First-principles data

rock-salt ZrC in Fm-3m
functional: DFT (PBEsol)
density of states within about 0.2 eV of the Fermi energy: 0.152 states/eV per atom
average vF: 5.602 10⁵ m/s

NbTa5IrPt in Pmm2, (100) plane strained biaxially by -1%
functional: DFT (r2SCAN)
largest Ta–ligand distance in the first coordination shell: 3.164 angstrom
strain component in the direction normal to (100): 0.558 %

Sn2SSe in Pmn21, (010) plane strained biaxially by -3%
functional: rev-vdW-DF2
calculated band gap: 0.00 eV

ScPb2AsS6 in Fm-3m
functional: DFT (PBEsol)
ΔHf: -0.40 eV atom⁻¹